hydroxylated α-Al2O3 (0001) facet with bridge-bonded OH at a surface concentration of 15.3/nm², surface Al atom (bonded to 5 O, and to F of the adsorbate; 0.9 Å below the adsorbate-free surface's top heavy atom) beside reacted PF5 (split into F4HOP (with OH from the slab, with no bond to the surface) and F (on Al)), coverage 0.73 per nm²
functional: PBEsol ΔSCF on r²SCAN+rVV10 geometries
remark: its lab check passed, but had no case like this; other products may be lower
E_B(Al 2p3/2) − E_B(substrate Al 2p3/2): 0.14 eV